hexagonal Pd2Ge (space group P-62m) | BEEF-vdW | lattice constant a 6.859 Å | lattice constant c 3.477 Å [experiment: a = 6.712, c = 3.408 Å (Fe2P type)]